{"compound": "Hg2CdZnS4", "space_group": "I-42m", "method": "r²SCAN", "highest principal lattice thermal conductivity (LTC) at 300 K from an r2SCAN phonon BTE calculation [W/m-K]": 1.43}
{"compound": "AsTeTh2", "space_group": "R-3m", "method": "r2SCAN+rVV10", "mean atomic volume [Å³ per atom]": 29.1}
{"compound": "Cu3Si2Sr (10-11)", "space_group": "P6/mmm", "method": "r²SCAN", "electron work function [eV]": 3.27}
{"compound": "Ag2MgSiTe4", "space_group": "I-4", "system": "temperature: 900, bands: hse06, carriers: holes, doping: 19", "method": "AMSET without the carriers' screening of phonons (r2SCAN's bands fitted to HSE06's, with spin-orbit coupling)", "p-type Seebeck coefficient S (10¹⁹ cm⁻³, 900 K, AMSET) [μV/K]": 463, "maximum p-type power factor at 900 K from AMSET [μW/(cm K²)]": 13.7, "doping-optimised p-type AMSET power factor along the most favourable axis at 900 K [μW/(cm K²)]": 15.3, "best-to-worst-axis S²σ ratio at 900 K from AMSET, at the hole concentration that maximises the best-axis S²σ": 1.2, "ZT_max (p-type, T = 900 K, κph assumed)": 0.86}
{"compound": "Al3Fe4Si", "space_group": "P4/mmm", "method": "r²SCAN", "D_calc [g/cm³]": 5.82, "decomposition energy (negative if stable) [meV atom⁻¹]": 30, "atomisation energy per atom [eV atom⁻¹]": 4.49, "density of states at the Fermi energy [per eV per atom]": 0.38}
{"compound": "GaN5Sr6", "space_group": "P63/mcm", "method": "r2SCAN+rVV10", "D_calc [g/cm³]": 4.47, "decomposition energy (negative if stable) [meV atom⁻¹]": -12, "atomisation energy per atom [eV atom⁻¹]": 4.04}
{"compound": "AgMn4Se8", "space_group": "F-43m", "method": "r²SCAN", "r2SCAN BTE mean free path Λ50 at 50% thermal conductivity accumulation at 300 K [nm]": 57.6, "r2SCAN BTE 4ph share of heat-carrying phonon scattering at T = 300 K [%]": 7.5}
{"compound": "Ag2Se3Si (10-1)", "space_group": "P21/c", "method": "r²SCAN", "surface energy per unit area [J/m2]": 0.25}